Simulation summary

| Formula | Case | Theory | Remark | Result |
|---|---|---|---|---|
| methylated amorphous SiO2 (a model of SiOCH), with 2.8 Si-CH3 and 1.4 OH per nm² | HCOOH adsorbed, 1.45 nm² cell | r2SCAN+rVV10 | one patch of a glass that a learned potential made; the slab may have a lower form | minimum O(molecule)–H(surface) distance 1.80 Å; minimum H(molecule)–O(surface) distance 2.13 Å; net QTAIM (Bader) charge of the adsorbed species 0.01 e |
| amorphous Si3N4 with 4.3 NH2 and 4.3 NH per nm² | H2O adsorbed on a full inhibitor layer of benzenethiol (bound by PhSH + NH2* → C6H5S* + NH3; 3.4 per nm²), 1.16 nm² cell | r2SCAN+rVV10 | one patch of a glass that a learned potential made; the slab has a lower form | minimum O(molecule)–H(surface) distance 1.78 Å; minimum H(molecule)–S(surface) distance 2.18 Å; net QTAIM (Bader) charge of the adsorbed species -0.03 e |